DFT results

formula  space group  system  theory  remark  result  expt.
InGaN$_{2}$  Pmc2$_{1}$  -  PBE  -  volume 13.7 A^3/atom  -
Hf$_{2}$Zr$_{2}$N$_{3}$  R3m  -  PET-MAD-S 1.6 (machine-learned potential)  -  E$_{form}$ -1.68 eV per atom  -
SiGe3  Imm2  -  PBE  -  crystallographic density D$_{x}$ 4.448 g/cm3; ⟨d$_{NN}$⟩ 2.432 Å; lattice parameter along the a axis 4.010 Å; unit cell dimension b 13.22 Å; unit-cell edge length c 6.930 Å; Ge–neighbour distance averaged over the 4 closest atoms 2.470 Å  -
MoWSe$_{4}$  P$\bar{3}$m1  Sb$_\text{Mo}$ defect, dopant: Sb, 25%  HSE06  doubtful  net spin magnetic moment per cell 0.375 μB; highest spin magnetic moment among all atomic sites 0.160 μB  -
In$_{2}$AlSbAs$_{2}$  I$\bar{4}$m2  V$_\text{Al}$ (q = 0) defect, biaxial ε$_{∥}$ = -3%, (001) plane in the ordered lattice's basis, cell size 30 atoms, μ$_{i}$ at pure-element values  PBE  doubtful  formation enthalpy 2.89 eV  -
BiInSe$_{3}$  C2/m  two-dimensional (2D) nanosheet, 1 monolayer  LDA  -  VBM depth below vacuum 5.73 eV  -
MgMn$_{6}$Ga$_{3}$As$_{3}$  P$\bar{6}$m2  -  PBE  -  volume 14.5 A^3/atom  -
Na2La2Sb2O  Imm2  -  MACE-MPA-0 (machine-learned potential)  -  E$_{form}$ -1.46 eV per atom  -
Cu2ZnSnSe2S2  P1  -  PET-OMAD-S+D3(BJ) (machine-learned potential)  -  Voigt–Reuss–Hill shear modulus 25.07 GPa; modulus of elasticity (Hill average) 67.81 GPa; highest zone-center phonon frequency of the computed cell 333.7 1/cm; excess enthalpy over a mechanical mixture of I$\bar{4}$ Cu$_{2}$ZnSnS$_{4}$ and I$\bar{4}$ Cu$_{2}$ZnSnSe$_{4}$ 1.050 meV/atom; Voigt-Reuss-Hill Poisson ratio ν$_{VRH}$ 0.352; isotropic aggregate V$_{P}$ 4.487 km s⁻¹  -
Mo$_{2}$S$_{3}$Se  P3m1  S$_\text{Mo}$ (q = 0) defect (next to 6 S), cell size N$_{atoms}$ = 24  HSE06  doubtful: the moment doesn't fit the electron count, so bands are partly filled on this k-mesh  calculated energy gap between occupied and unoccupied states 0.000 eV; net spin magnetic moment per cell 1.5 μB; highest spin magnetic moment among all atomic sites 0.276 μB  -
bct elemental tin  I4/mmm  As$_\text{Sn}$ defect, on 1 of 32 sublattice sites  PBEsol  -  lattice parameter along the a axis 3.972 Å; unit-cell edge length c 3.345 Å; average nearest-neighbor distance at the 14-coordinate dopant site 3.597 Å; per-atom volume change ΔV/V$_{0}$ 0.240 %  -
W2S3Se  P3m1  -  r2SCAN+D3(BJ)  -  lattice parameter along the a axis 3.200 Å; unit-cell edge length c 12.56 Å  -
In2PSb  R3m  -  PBEsol  -  lattice parameter along the a axis 4.384 Å; unit-cell edge length c 43.06 Å  -
PdAuSn$_{2}$  -  thin film exposing the (10$\bar{1}$0) face, ≈15 Å thick, Sn → Bi substitution at the outermost Sn sites  LDA  doubtful  DOS within ~0.2 eV of E$_{F}$ 0.512 states/eV per atom  -
MgTaN2  P4/mmm  (110) surface, 10.9 Å film  PBEsol  -  DOS within ~0.2 eV of E$_{F}$ 0.173 states/eV per atom  -
BaSrHf2O6  Fm-3m  -  r²SCAN  -  calculated VBM–CBM gap 4.25 eV  -
TiTaCo$_{3}$Al$_{3}$  P$\bar{4}$m2  Ti$_\text{Al}$ (q = 0) defect (next to 4 Al, 4 Co and 4 Ta), cell size N$_{atoms}$ = 32  PBEsol  -  DOS within ~0.4 eV of E$_{F}$ 1.023 states/eV per atom; near-E$_{F}$ spin polarization -4.73 %  -
khatyrkite (Al$_{2}$Cu)  -  (101) face, 7.6 Å thin film  LDA  -  calculated VBM–CBM gap 0.00 eV  bulk Al2Cu (Al2Cu type, I4/mcm): band gap 0 eV (a metal, no gap)
Bi$_{4}$S$_{3}$Te$_{3}$  P$\bar{1}$  S$_\text{Te}$ (q = 0) defect (3-fold site), pure-element reservoirs, 30-atom supercell  r2SCAN+D3(BJ)-ATM  doubtful: it includes the strain energy of another functional's geometry  formation enthalpy -0.33 eV  -
WC-type NbN  P-6m2  S substituting for N, 25% S  LDA  -  DOS within ~0.4 eV of E$_{F}$ 0.266 states/eV per atom  -
Pb$_{4}$SeS$_{3}$  Pm$\bar{3}$m  -  PET-OMAD-S (machine-learned potential)  -  volume 26.4 A^3/atom  -
InAl$_{2}$N$_{3}$  Cmc2$_{1}$  V$_\text{Al}$ (q = 0) defect (site 1 of 2), cell size N$_{atoms}$ = 24  r²SCAN  -  net spin magnetic moment per cell 3 μB; highest spin magnetic moment among all atomic sites 0.536 μB  -
PtPdTe$_{2}$S$_{2}$  Pm  S$_\text{Te}$ (q = 0) defect (9-fold site), cell size N$_{atoms}$ = 24  LDA  -  DOS within ~0.4 eV of E$_{F}$ 0.346 states/eV per atom  -
ScNbC$_{2}$  R$\bar{3}$m  V$_\text{Nb}$ (q = 0) defect, pure-element reservoirs, 28-atom supercell  r²SCAN  -  formation enthalpy 9.60 eV  -
(110) Rb$_{2}$ClBr surface  P4/mmm  5.8 Å thin film  PBE  -  calculated min. direct gap 3.881 eV  -
TaNbCS$_{2}$  -  two-dimensional (2D) nanosheet  MACE-MPA-0 (machine-learned potential)  -  alloy formation energy referenced to the corresponding Nb$_{2}$CS$_{2}$ and Ta$_{2}$CS$_{2}$ sheets -5.658 meV/atom  -
copper(I) chromite (CuCrO$_{2}$)  C2/m  V$_\text{Cu}$ (q = 0) defect, pure-element reservoirs, 32-atom supercell  PW91  doubtful: it includes the strain energy of another functional's geometry  formation enthalpy 0.68 eV  -
Cd$_{4}$Se$_{3}$S  P$\bar{4}$3m  -  PBEsol  -  calculated VBM–CBM gap 0.58 eV  -
WMoN2  P63/mmc  -  PBE  -  lattice parameter along the a axis 2.852 Å; unit-cell edge length c 11.51 Å  -
MgO  F-43m  (110) surface, 9.6 Å film  LDA  -  E$_{surf}$ 1.60 J/m^2  MgO (Fm-3m): mean surface energy 1 J/m² (298 K)
Li$_{2}$HgI$_{4}$  P$\bar{4}$2m  V$_\text{Li}$ (q = 0) defect, cell size N$_{atoms}$ = 28  LDA  -  net spin magnetic moment per cell 0.999 μB; highest spin magnetic moment among all atomic sites 0.197 μB  -
Cu2NiSnSe4  I-4  Al substituting for Sn, 1 in 4  PBEsol  -  DOS within ~0.4 eV of E$_{F}$ 0.618 states/eV per atom  -